compound & symmetry & system & functional & remark & result \\
\hline
Ti12In3Ga & P4/mmm & - & r²SCAN & - & magnetic moment at the Ga site -0.09 μ_B \\
Al$_2$La$_6$Pd & P$\bar{6}$2m & - & r²SCAN & - & bare plasma frequency ω$_{pl}$ 2.05 eV; Fermi-surface rms average of v$_F$ 2.09 ×10⁵ m/s; product of resistivity and mean free path 27.0 ×10⁻¹⁶ Ω m²; minimum plasma energy ħω_p 1.40 eV; largest principal value of ω$_p$ 2.94 eV; product of bulk resistivity and mean free path (ρ$_{0λ}$) along the optimal axis 14.2 ×10⁻¹⁶ Ω m² \\
CaGa$_2$IrPt & P4/nmm & - & r²SCAN & - & Fermi-level density of states 0.37 per eV per atom \\
BaCoDy$_2$O$_5$ & Immm & - & r²SCAN & - & T$_{MF}$ (4f moments excluded) 331 K; paramagnetic Curie temperature θ$_p$ with 4f moments omitted -323 K; magnon bandwidth W 60 meV; spin-wave velocity v$_{sw}$ (maximum) 34 km s⁻¹; velocity of the slowest spin waves 0.50 km s⁻¹ \\
AuCHfZr & R3m & - & r²SCAN & - & N(E$_F$) with SOC 0.43 per eV per atom \\
AgCl$_6$RbY & C2 & - & HSE06 & - & theoretical electronic band gap 1.62 eV \\
Cu$_4$GeSi$_3$Sr$_2$ & P$\bar{4}$m2 & - & r²SCAN & - & heat of formation -0.32 eV atom⁻¹ \\
Mg4Ga2Sn3 & P-1 & 119Sn Mössbauer spectrum & r²SCAN & - & mean isomer shift δ with respect to CaSnO$_3$ or SnO$_2$ 2.25 mm/s \\
GeRu$_2$ & Pnma & - & r²SCAN & - & unscreened Drude ħω_p 3.43 eV; lowest bare plasma energy over all polarisations 2.68 eV; lowest plasmon excitation energy 23.37 eV; LSPR quality factor −ε′/ε″ (λ = 633 nm) 0.01; solar energy absorption of an opaque layer 37 %; visible transmittance T$_{vis}$ at a film thickness of 10 nm 14 % \\
LiPaPt6 & P4/mmm & - & r²SCAN & - & average volume per atom 16.2 Å^3/atom \\
Sr3Pd2Sb4 & C2/m & - & r2SCAN+rVV10 & - & imaginary part of the interband dielectric function at 0.5 eV 8.6; imaginary part of the interband dielectric function at 0.75 eV 6.7; imaginary part of the interband dielectric function at 1 eV 6.4; imaginary part of the interband dielectric function at 1.25 eV 6.9; imaginary part of the interband dielectric function at 1.5 eV 11; imaginary part of the interband dielectric function at 2 eV 17 \\
Ag$_2$BaSb$_2$Sn & P$\bar{3}$m1 & - & r2SCAN+rVV10 & - & imaginary part of the interband dielectric function at 0.5 eV 16; imaginary part of the interband dielectric function at 0.75 eV 20; imaginary part of the interband dielectric function at 1 eV 21; imaginary part of the interband dielectric function at 1.25 eV 30; imaginary part of the interband dielectric function at 1.5 eV 43; imaginary part of the interband dielectric function at 2 eV 30 \\
BaP$_2$Sn$_2$ & R$\bar{3}$m & - & r2SCAN+rVV10 & - & nearest-neighbour bond length d(Sn–P) 2.73 Å; nearest-neighbour bond length d(Ba–P) 3.20 Å \\
CaPt$_2$Sc & P4/mmm & - & r²SCAN & metallic, and in good metals electrons carry most of the heat & electronic heat conductivity λ$_e$ at room temperature by the Wiedemann–Franz–Lorenz law 100 W/(m·K); B/G ratio 2.55; longitudinal wave velocity 3.87 km s⁻¹; transverse wave speed c$_T$ 1.96 km s⁻¹; v$_m$ 2.20 km s⁻¹; Debye temperature 244 K; κ$_{min}$ 0.60 W/(m·K) \\
In$_5$Ir$_2$La & Immm & - & r²SCAN & - & occupation n_5s per In atom 1.0; occupied In 5s band center relative to the Fermi level -5.98 eV; occupation n_5p per In atom 2.0; occupied In 5p band center relative to the Fermi level -3.49 eV \\
CuGa$_2$Hf & Cmcm & - & r²SCAN & - & bare plasma frequency ω$_{pl}$ 3.85 eV; Fermi-surface rms average of v$_F$ 4.59 ×10⁵ m/s; product of resistivity and mean free path 16.3 ×10⁻¹⁶ Ω m²; minimum plasma energy ħω_p 3.61 eV; largest principal value of ω$_p$ 3.99 eV; product of bulk resistivity and mean free path (ρ$_{0λ}$) along the optimal axis 15.5 ×10⁻¹⁶ Ω m² \\
CaF$_8$In$_2$ & C2/m & - & r²SCAN & - & modulus of elasticity in shear 26.6 GPa; modulus of elasticity in tension 70.6 GPa; Poisson's ratio 0.33; calculated density 4.39 g cm⁻³; hydrostatic bulk modulus 63.3 GPa; universal anisotropic index 3.4 \\
AgBaGeIn$_2$ & I4mm & - & r²SCAN & - & occupation n_5p per Ba atom 6.0; occupied Ba 5p band center relative to the Fermi level -13.96 eV; occupation n_4d per Ag atom 9.8; occupied Ag 4d band center relative to the Fermi level -5.24 eV; occupation n_5s per In atom 1.3; occupied In 5s band center relative to the Fermi level -5.25 eV \\
Mg$_2$N$_4$SiTi & Pmn2$_1$ & - & HSE06 & - & theoretical electronic band gap 4.01 eV \\
La5Ge3N9 & Aea2 & - & r²SCAN & - & energy separation between the two highest valence bands 0.00 eV \\
La2Pd5Ge2 & P4/mmm & - & r²SCAN & - & unscreened Drude ħω_p 3.91 eV; lowest bare plasma energy over all polarisations 3.61 eV; lowest plasmon excitation energy 12.59 eV; LSPR quality factor −ε′/ε″ (λ = 633 nm) 0.11; solar energy absorption of an opaque layer 45 %; visible transmittance T$_{vis}$ at a film thickness of 10 nm 27 % \\
LiMnPa$_2$Se$_6$ & R3 & - & r2SCAN+rVV10 & - & average volume per atom 26.1 Å^3/atom \\
Ba2MgHfS5 & Cmc21 & - & r2SCAN with spin–orbit coupling & - & spin-orbit-induced spin splitting in the valence band 0.00 meV; linear spin-splitting coefficient for holes 0.07 eV Å; spin splitting of the conduction band 0.00 meV \\
Ag$_3$As$_2$FrRb$_2$ & R$\bar{3}$m & - & r2SCAN+rVV10 & - & heat of formation -0.43 eV atom⁻¹ \\